CuPtCd$_4$ (No. 123) by PET-OMAD-S (machine-learned potential) => volume per atom 20 A^3/atom